Simulation summary

When monoclinic Ir1 Si2 Ti1 (P2_1/m, No. 11) (+2.25% axial strain in the [001] direction) is calculated with PBE+SOC, the mean density of states in a window of roughly ±0.2 eV centred on EF is 0.606 states/eV per atom.